Calculated properties

At the DFT (PBEsol) level, a 2D sheet of GeTe (remark: doubtful) shows a conduction-band effective mass of 0.12 m₀.
At the DFT (PBE) level, rhombohedral Y2O3 (space group R-3c) shows a conduction-band effective mass of 0.50 m₀.
At the DFT-LDA level, rhombohedral GaNaF4 (space group R-3m) shows a conduction-band effective mass of 0.53 m₀.
At the DFT (PBEsol) level, rhombohedral Zr3Si3N8 (space group R3) shows a conduction-band effective mass of 0.93 m₀.